DFT results

- silver tetrathiophosphate (I-42m), (110) surface: DFT (r2SCAN) surface energy 0.3 J/m²
- Na1 S8 Sn4 (C2/m): r2SCAN+rVV10 volume per atom 24 Å³/atom
- Co1 Ge8 Sc4 (Pmm2): DFT (r2SCAN) ΔE_f -0.5 eV atom⁻¹
- As1 Be1 Li1 (P4/nmm), (001) surface: r2SCAN+rVV10 surface energy 0.5 J/m²